First-principles data

Ag4Cu (P4/mmm) by SOGGA => density of states within about 0.2 eV of the Fermi level 0.286 states/eV per atom
ZrTiPd (P4/nmm), (100) face, 7.9 Å film by PBEsol (remark: doubtful: the average over energy may be far from the value at the Fermi level itself, and can even change the other way) => density of states within about 0.2 eV of the Fermi level 1.152 states/eV per atom
Ag2AsSe3 (Imm2), (010) surface, 12.0 Å film by HSE06 => density of states within about 0.2 eV of the Fermi level 0.165 states/eV per atom
Ca2Mg3Ag (P63/mmc), (10-10) face, 15.8 Å film by HSE06 => density of states within about 0.2 eV of the Fermi level 0.605 states/eV per atom
LaPt4CuGa2 (R-3m), (11-20) face, 8.5 Å film by rev-vdW-DF2 => density of states within about 0.2 eV of the Fermi level 0.535 states/eV per atom
NiPt (P3m1), (11-20) face, 4.0 Å film by PBEsol => density of states within about 0.2 eV of the Fermi level 1.718 states/eV per atom, spin polarisation near the Fermi level -72.12 %, largest spin moment on one atom 0.959 μB
InSnBi (I4mm), (100) face, 3.6 Å film by SOGGA => density of states within about 0.2 eV of the Fermi level 0.604 states/eV per atom
Sc4Pd2AuIn (R-3m), (11-20) surface, 11.8 Å film by HSE06 => density of states within about 0.2 eV of the Fermi level 0.540 states/eV per atom
SrMgZn (P4/nmm) by HSE03 => density of states within about 0.2 eV of the Fermi level 0.607 states/eV per atom
Rb2TaF2Br4 (C2/m), (110) surface, 5.9 Å film by r²SCAN => density of states within about 0.2 eV of the Fermi level 0.568 states/eV per atom
Pt2CuIn4 (R-3m) by HSEsol => density of states within about 0.2 eV of the Fermi level 0.377 states/eV per atom
Mg2LaAu4Zn (R-3m) by PBEsol => density of states within about 0.2 eV of the Fermi level 0.484 states/eV per atom, shear modulus (Hill average) 23.19 GPa, Young's modulus (Hill average) 64.02 GPa, elastic constant C11 143.6 GPa, elastic constant C12 65.05 GPa, elastic constant C13 70.07 GPa
CsCuF3 (P4/mbm) by SOGGA => density of states within about 0.2 eV of the Fermi level 0.231 states/eV per atom, spin polarisation near the Fermi level 2.86 %, largest spin moment on one atom 0.133 μB
TaW2Mo8 (C2/m), (001) surface, 17.8 Å film by r²SCAN => density of states within about 0.2 eV of the Fermi level 0.606 states/eV per atom
La5PSe4 (I4/mmm), (110) surface, 9.0 Å film by HISS => density of states within about 0.2 eV of the Fermi level 0.335 states/eV per atom
PdNi2Al3 (P4/mmm), (101) face, 5.5 Å film by r²SCAN => density of states within about 0.2 eV of the Fermi level 0.527 states/eV per atom
Mg2Hf2Ti (I4/mmm), (110) face, 4.2 Å film by r2SCAN+SOC => density of states within about 0.2 eV of the Fermi level 1.125 states/eV per atom
PuIn (P4/mmm), (110) face, 8.8 Å film by HSE06 => density of states within about 0.2 eV of the Fermi level 0.598 states/eV per atom, spin polarisation near the Fermi level 25.72 %, largest spin moment on one atom 5.160 μB
FeRh2Al3 (P4/mmm) by PBEsol+SOC => density of states within about 0.2 eV of the Fermi level 0.564 states/eV per atom
W2RuPt (I4/mmm), (100) face, 7.8 Å film by rev-vdW-DF2 (remark: doubtful) => density of states within about 0.2 eV of the Fermi level 0.931 states/eV per atom
TiV2WN2 (Imm2), (010) face, 4.2 Å film by r²SCAN => density of states within about 0.2 eV of the Fermi level 0.477 states/eV per atom
Hf4C3N, (110) film, about 11 Å thick ({100} on the underlying cubic axes), with Ge for the outermost C by PBEsol => density of states within about 0.2 eV of the Fermi level 0.324 states/eV per atom
PtAg, (10-11) film, about 9 Å thick ({20-21} on the underlying hexagonal axes), with Zn for the outermost Ag by HSE06 => density of states within about 0.2 eV of the Fermi level 0.466 states/eV per atom
Y3NiIn5, (10-10) film, about 13 Å thick (on the ordered crystal's own axes), with Ga for the outermost In by r²SCAN => density of states within about 0.2 eV of the Fermi level 0.496 states/eV per atom
FePd2Cu (P4/mmm) by LDA => density of states within about 0.2 eV of the Fermi level 0.756 states/eV per atom, mean Fermi velocity 3.903 10⁵ m/s, spin polarisation near the Fermi level -55.45 %, largest spin moment on one atom 2.938 μB
CaLaZn (I4mm), (100) face, 7.2 Å film by PBEsol => density of states within about 0.2 eV of the Fermi level 1.216 states/eV per atom
RuIrO4 (Cmmm), (010) surface, 12.6 Å film by vdW-DF2 => density of states within about 0.2 eV of the Fermi level 0.592 states/eV per atom
Ti3Ru2 (P4/mmm), (110) face, 8.6 Å film by HSE06 => density of states within about 0.2 eV of the Fermi level 0.499 states/eV per atom
Sc2ZrNiAu2Al3, (010) film, about 12 Å thick ({10-10} on the underlying hexagonal axes), with Cu for the outermost Au by LDA => density of states within about 0.2 eV of the Fermi level 0.656 states/eV per atom
Ti2Sn3SSe9 (Cm), sheet, 1 layer by rVV10 => density of states within about 0.2 eV of the Fermi level 0.200 states/eV per atom
MgIn2As2 (P63/mmc) by r²SCAN => density of states within about 0.2 eV of the Fermi level 0.054 states/eV per atom
thorium monocarbide (ThC), (001) film, about 8 Å thick, with Zr for the outermost Th by PBEsol => density of states within about 0.2 eV of the Fermi level 0.624 states/eV per atom